Simulation summary

Formula & System & Theory & Remark & Result \\
\hline
underdense amorphous InGaZnO$_{4}$ of density 4.75 g/cm³ & O atom (bonded to 2 In and 1 Ga at 1.90 to 2.12 Å), no defects, quench #4 & DFT (r2SCAN) & such values missed their lab check; a learned potential made the glass & C_Q(¹⁷O) 5.68 MHz; quadrupole asymmetry parameter η 0.21 \\
a-InGaZnO (In:Ga:Zn = 1:1:4) & O atom (bonded to 3 In and 1 Zn at 2.01 to 2.21 Å), no defects, quench #4 & r2SCAN with semicore states & such values missed their lab check; a learned potential made the glass & C_Q(¹⁷O) 1.66 MHz \\
a-InGaZnO (In:Ga:Zn = 2:2:1) & O atom (bonded to 2 In and 2 Zn; 3.08 Å from the defect) at interstitial H (charge -1; as a hydroxyl; nearest metals Zn at 2.5 Å, In at 2.7 Å, In at 2.8 Å, Ga at 2.9 Å and Zn at 2.9 Å) & LAK on r2SCAN geometries & such values missed their lab check; a learned potential made the glass; it may ionize in a larger cell; metals trap two of the electrons, and in HSE06 such forms are almost never as stable as charge +1; includes a lasting rearrangement of the glass; the sign means little, as η is near 1 & C_Q(¹⁷O) -2.49 MHz \\
amorphous In-Ga-Zn oxide (In:Ga:Zn = 4:1:1) & O atom (bonded to 1 In, 1 Ga and 1 Zn; 3.00 Å from the defect) at interstitial H (charge -1; as H on metal; nearest metals Zn at 1.7 Å, Ga at 1.7 Å, Zn at 2.3 Å, Zn at 2.7 Å and Ga at 3.1 Å) & HSE06 on r2SCAN geometries & such values missed their lab check; a learned potential made the glass; usually not the lowest form at this charge & C_Q(¹⁷O) 4.98 MHz \\
amorphous In-Zn-O with In:Zn = 1:2 & O atom (bonded to 2 In and 2 Zn; 3.23 Å from the defect) at an O vacancy (charge 0; the missing O was bonded to 4 In; nearest metals In at 1.7 Å, In at 1.8 Å, In at 2.5 Å, Zn at 2.9 Å and In at 2.9 Å) & HSE06 on r2SCAN geometries & such values missed their lab check; a learned potential made the glass; includes a lasting rearrangement of the glass & C_Q(¹⁷O) 2.14 MHz \\
a-InGaZnO (In:Ga:Zn = 2:1:1) & O atom (bonded to 2 In and 1 Zn; to 3 In and 1 Zn without the defect; 2.22 Å from the defect) at an O vacancy (charge +2; the missing O was bonded to 4 In; nearest metals In at 2.1 Å, In at 2.5 Å, In at 2.6 Å, In at 2.7 Å and Zn at 3.6 Å) & HSE06 on r2SCAN geometries & such values missed their lab check; a learned potential made the glass; the sign means little, as η is near 1 & C_Q(¹⁷O) -2.86 MHz \\
a-InGaZnO (In:Ga:Zn = 1:3:2) & O atom (bonded to 2 Ga and 1 Zn at 1.85 to 1.94 Å) (the higher in coupling of 2 such), no defects, quench #1 & r2SCAN with semicore states & such values missed their lab check; a learned potential made the glass & C_Q(¹⁷O) 5.89 MHz \\
a-InGaZnO (In:Ga:Zn = 2:1:3) & O atom (bonded to 2 In, 1 Ga and 1 Zn; to 1 In, 1 Ga and 2 Zn without the defect; 2.72 Å from the defect) at an O vacancy holding one H (charge -1; as H on metal; the missing O was bonded to 2 In and 2 Zn; nearest metals Zn at 1.9 Å, In at 1.9 Å, Zn at 2.3 Å, In at 2.6 Å and Zn at 3.7 Å) & LAK on r2SCAN geometries & such values missed their lab check; a learned potential made the glass; it may ionize in a larger cell; metals trap two of the electrons, and in HSE06 such forms are almost never as stable as charge +1 & C_Q(¹⁷O) 3.76 MHz \\
a-InGaZnO (In:Ga:Zn = 3:1:2) & O atom (bonded to 3 Zn at 1.86 to 1.96 Å), no defects, quench #7 & HSE06 on r2SCAN geometries & such values missed their lab check; a learned potential made the glass & C_Q(¹⁷O) 4.82 MHz \\
amorphous Ga-Zn-O with Ga:Zn = 1:1 & O atom (neighbours Ga at 1.83 Å (which has 4 O), Ga at 1.85 Å (4 O), Zn at 1.99 Å (4 O); 2.5 Å from the defect) at interstitial H (charge -1; as H on metal; nearest metals Zn at 1.6 Å, Zn at 1.9 Å, Ga at 2.2 Å, Ga at 3.0 Å and Ga at 3.1 Å) & HSE06 on r2SCAN geometries & such values missed their lab check; a learned potential made the glass; usually not the lowest form at this charge & C_Q(¹⁷O) 5.45 MHz; quadrupole asymmetry parameter η 0.61 \\
amorphous In2O3 & O atom (bonded to 3 In; 3.21 Å from the defect) at an O vacancy (charge +2; the missing O was bonded to 4 In; nearest metals In at 2.2 Å, In at 2.5 Å, In at 2.9 Å, In at 3.0 Å and In at 3.6 Å) & LAK on r2SCAN geometries & such values missed their lab check; a learned potential made the glass; the sign means little, as η is near 1 & C_Q(¹⁷O) 4.67 MHz \\
amorphous Ga-Zn-O with Ga:Zn = 1:2 & O atom (bonded to 4 Zn; 3.93 Å from the defect) at an O vacancy holding two H (charge +2; as one H on metal and a hydroxyl; the missing O was bonded to 2 Ga and 1 Zn; nearest metals Ga at 1.8 Å, Ga at 1.9 Å, Zn at 2.3 Å, Zn at 2.7 Å and Zn at 3.6 Å) & DFT (r2SCAN) & such values missed their lab check; a learned potential made the glass & C_Q(¹⁷O) -1.66 MHz; quadrupole asymmetry parameter η 0.19 \\